First-principles data

compound & system & theory & remark & gallium-69 contact hyperfine constant [MHz] & b(⁶⁹Ga) (axial hf term, A∥ = a + 2b) [MHz] \\
\hline
wurtzite gallium nitride & substitutional K impurity at the Ga site, charge 0, spin 1, about Cs symmetry, nucleus: Ga with 4 N at 1.92 to 1.94 Å, 1.94 Å from the atom with the most spin, mean of 2 alike & DD-PBE0 on HSE06 geometries & the isotropic part lacks core polarization & -43.4 & -0.62 \\